First-principles data

| Crystal | Space group | Theory | Heat of formation [eV per atom] |
|---|---|---|---|
| Sc4S3 | R-3m | r²SCAN | -1.81 |